Simulation summary

isolated TiO$_{2}$(100) slab of 6 cation planes built from the α-PbO$_{2}$-like Pbcn phase, reference cell for hkl: 4.5 × 5.5 × 4.9 Å, adsorbate loading per face: 1 H$_{2}$O per 27 Å² by r2SCAN on r2SCAN+rVV10 geometries (remark: the same calculation in r2SCAN+rVV10 missed its lab check) -> surface energy (mean of both faces, relative to the crystal and free H2O at 0 K) 0.6 J/m², energy change from the bare film (per H2O taken up, negative if favorable) -1.490 eV
a free-standing (110) film of 8 cation layers cut from monoclinic (P21/c) Hf0.5Zr0.5O2, Hf and Zr in alternate planes, with 1 HF taken up on each face per 38 Å² cell by PBEsol on r2SCAN+rVV10 geometries (remark: not checked against measurements) -> surface energy (mean of both faces, relative to the crystal and free HF at 0 K) 0.5 J/m², energy relative to the bulk monoclinic (P21/c) phase and free HF at 0 K 145.7 meV per cation, energy of the crystal that it was cut from relative to the bulk monoclinic (P21/c) phase 0.1 meV per cation, energy change from the bare film (per HF taken up, negative if favorable) -2.293 eV
substrate-free film of 7 cation layers cut parallel to (0001) from a wurtzite-type GaN crystal (P63mc), adsorption of OH⁻ at the positive polar face and H⁺ at the opposite face, each at an areal density of 3 per 35 Å², 2×2 cell by LDA on r2SCAN+rVV10 geometries (remark: not checked against measurements) -> surface energy (mean of both faces, relative to the crystal and free H2O at 0 K) 0.2 J/m², energy relative to the bulk wurtzite (P63mc) phase and free H2O at 0 K 25.1 meV per cation, energy change from the bare film (per pair of charges put on the faces, taking up H2O, negative if favorable) -4.508 eV
slab model of the tetragonal HfO$_{2}$ (001) surface (P42/nmc, free-standing, 6 cation layers), indexing cell 3.6 × 3.6 × 5.2 Å, biaxial strain: -1.5%, adsorbates: none by LDA on r2SCAN+rVV10 geometries (remark: not checked against measurements; it may have no barrier to the lower form; only metastable) -> surface energy (mean of both faces, relative to the equally strained crystal) 1.7 J/m², energy relative to the bulk monoclinic (P21/c) phase without strain 560.7 meV per cation, magnitude of the difference between its faces' vacuum levels 0.00 eV
freestanding ZrO$_{2}$ membrane with (001) faces and 6 cation layers, derived from the centrosymmetric Pbcn polymorph, reference cell for hkl: 5.0 × 5.6 × 5.2 Å, adsorbate loading per face: 1 H$_{2}$O per 28 Å² by HSE06 on r2SCAN+rVV10 geometries (remark: the same calculation in r2SCAN+rVV10 missed its lab check; the Pbcn crystal isn't quite a minimum; it may have no barrier to the lower form; only metastable) -> surface energy (mean of both faces, relative to the crystal and free H2O at 0 K) 0.7 J/m²